| formula | space group | method | volume [Å³ per atom] |
|---|---|---|---|
| Hf3Ni | P4/mmm | HSE06 | 19 |
| monoclinic CsLiSnBr4Cl2 | C2, no. 5 | WC | 35 |
| rhombohedral Sn5S3Se2 | R-3m, no. 166 | HSE06 | 26 |
| B4 MgSe | - | PET-OMat-S+D3(BJ) (machine-learned potential) | 26 |
| tetragonal Na3PO4 | I-42m, no. 121 | r2SCAN | 13 |
| orthorhombic Ga2InNSb2 | Imm2, no. 44 | PET-MAD-S 1.6 (machine-learned potential) | 23 |
| monoclinic MgH4O2BrCl | Cm, no. 8 | HSE06 | 15 |
| orthorhombic Hg2SeS | Cmmm, no. 65 | r2SCAN | 29 |